[GGA-PBE] hafnium indium carbide MAX phase [P63/mmc, hexagonal], (10-10) face, 5.8 Å slab: mean distance to the nearest neighbour = 2.448 Å, distance between the film's outermost nuclei = 7.028 Å, shortest distance between two atoms = 2.201 Å
[GGA-PBE] 4H-zinc(II) sulfide, (10-10) face, 16.7 Å slab: mean distance to the nearest neighbour = 2.306 Å, distance between the film's outermost nuclei = 15.96 Å, shortest distance between two atoms = 2.183 Å
[GGA-PBEsol] NaZnP [P4/nmm, tetragonal], (100) face, 6.0 Å slab: mean distance to the nearest neighbour = 2.560 Å, distance between the film's outermost nuclei = 4.295 Å, shortest distance between two atoms = 2.291 Å
[GGA-PBEsol] PdCd3, thin film exposing the (111) face, ≈7 Å thick, Cd → Hg substitution at the outermost Cd sites: mean distance to the nearest neighbour = 2.854 Å, height between the outermost atoms = 5.314 Å, distance from a replaced site to the nearest atom of the rest of the film = 2.987 Å
[GGA-PBE] zirconium titanate [C2/m, monoclinic], (100) face, 15.4 Å slab: mean distance to the nearest neighbour = 1.981 Å, distance between the film's outermost nuclei = 14.24 Å, shortest distance between two atoms = 1.918 Å
[PBE+D3(BJ)] cadmium dichloride [R-3m, rhombohedral], two-dimensional crystal, 2 ML: mean distance to the nearest neighbour = 2.658 Å, height between the outermost atoms = 8.794 Å, mean spacing of the layers = 5.888 Å
[GGA-PBEsol] SnBi, thin film exposing the (001) face, ≈10 Å thick, Sn → Ga substitution at the outermost Sn sites: mean distance to the nearest neighbour = 2.948 Å, height between the outermost atoms = 7.123 Å, distance from a replaced site to the nearest atom of the rest of the film = 2.847 Å
[GGA-PBEsol] CaPd2Si2 [I4/mmm, tetragonal], (100) face, 4.2 Å slab: mean distance to the nearest neighbour = 2.487 Å, distance between the film's outermost nuclei = 2.250 Å, shortest distance between two atoms = 2.376 Å
[GGA-PBEsol] PtPdSi [I-4m2, tetragonal], (100) face, 6.1 Å slab: mean distance to the nearest neighbour = 2.402 Å, distance between the film's outermost nuclei = 3.990 Å, shortest distance between two atoms = 2.392 Å
[GGA-PBE] Cs6InAs3 [P21/m, monoclinic], (010) face, 6.5 Å slab: mean distance to the nearest neighbour = 3.140 Å, distance between the film's outermost nuclei = 4.826 Å, shortest distance between two atoms = 2.602 Å
[LDA] CsPbBr3 [Pnma], (010) surface, 4.5 Å film: mean distance to the nearest neighbour = 2.979 Å, distance between the film's outermost nuclei = 4.422 Å, shortest distance between two atoms = 2.684 Å
[GGA-PBE] TiMoN2 [P-3m1, trigonal], (10-10) face, 9.9 Å slab: mean distance to the nearest neighbour = 2.091 Å, distance between the film's outermost nuclei = 8.702 Å, shortest distance between two atoms = 1.978 Å